amorphous InGaZnO4 (a-InGaZnO4), In atom (bonded to 5 O; 3.65 Å from the defect) at interstitial H (charge +1; as a hydroxyl; nearest metals In at 2.6 Å, Ga at 2.7 Å, Zn at 2.7 Å, Zn at 2.8 Å and Ga at 3.0 Å) / DFT-r2SCAN (remark: such values missed their lab check, which had only other elements; a learned potential made the glass; the sign means little, as η is near 1) / ¹¹⁵In NMR quadrupolar coupling parameter C_Q 143 MHz / asymmetry η_Q of the quadrupole coupling tensor 0.99
amorphous In-Ga-Zn oxide (In:Ga:Zn = 10:1:1), In atom (bonded to 6 O at 2.10 to 2.41 Å), defect-free, quenched sample 3 / HSE06 on r²SCAN geometries (remark: such values missed their lab check, which had only other elements; a learned potential made the glass) / ¹¹⁵In NMR quadrupolar coupling parameter C_Q 246 MHz